DFT results

Compound  Space group  System  Functional  Remark  Result
HfO2  Pca21  Si on Hf's site next to Ti on Hf's site, charge +1, spin 1/2, about C1 symmetry, nucleus: Ti with 6 O at 1.84 to 2.24 Å, part of the defect, 5.13 Å from the atom with the most spin  DD-PBE0 on HSE06 geometries  a lower, rearranged state exists; the electron may be partly the host's own  Voronoi atomic spin population ρ 0.000 electrons
4-cation-layer rutile (P42/mnm) GeO2(110) slab in vacuum  -  2×1 cell, with 4 HF taken up on each face per 36 Å² cell  r2SCAN+rVV10  not checked against measurements  Δd_1,2/d_bulk (cation layers counted from the surface, average of both surfaces) 0.1 %; Δd_2,3/d_bulk (cation layers counted from the surface, average of both surfaces) 0.0 %
calcium- and hafnium-codoped wurtzite AlN, with 16.7% and 16.7% of cation sites occupied, respectively  -  (0001) film at -1% biaxial strain, one quasi-random Al32Ca8Hf8N48 cell, lowest unconstrained path found for polarization reversal in 48 formula units  PBEsol  not checked against measurements  polarisation switching barrier 42.6 meV per formula unit
reaction Rh(C2H4)2(Cp)* → Rh(C2H4)2* + (Cp)* on Rh(111) precovered with 1.9 (Cp) per nm²  -  1.57 nm² cell  rev-vdW-DF2  this method missed its lab check on clean surfaces' barriers; the clean surface's value is doubtful; only an estimate, as no saddle converged  change in transition-state energy from the clean surface, with both energies relative to the gas 0.69 eV